First-principles data

orthorhombic AuHS in #39, ultrathin sheet, 3 monolayers; vdW-DF3-opt2; ionization energy: 4.81 eV
rhombohedral cobalt oxide CoO<sub>2</sub> in #166, ultrathin sheet, 1-layer; HSE06+D3(BJ); ionization energy: 9.60 eV
rhombohedral Mg<sub>2</sub>Pb<sub>3</sub>S<sub>3</sub>Se<sub>2</sub> in #166, (11-20) surface, thickness t = 6.0 Å; EV93; ionization energy: 4.12 eV
orthorhombic Hg<sub>3</sub>S<sub>2</sub>Se in #36, (010) surface, thickness t = 3.6 Å; HSE06; ionization energy: 5.84 eV
tetragonal Zn<sub>2</sub>GeTe<sub>4</sub> in #121, (101) surface, thickness t = 16.0 Å; HSE06; ionization energy: 5.69 eV
monoclinic calcium manganese fluoride CaMnF<sub>6</sub> in #12, (010) surface, thickness t = 11.4 Å; PBEsol; ionization energy: 7.34 eV
monoclinic ordered Sr<sub>0.2</sub>Ca<sub>0.8</sub>S in #12, (010) surface, thickness t = 8.1 Å; WC; ionization energy: 4.07 eV
CaHfN2 in R-3m, (11-20) surface, 11.4 Å film; HSE12s; ionization energy: 3.57 eV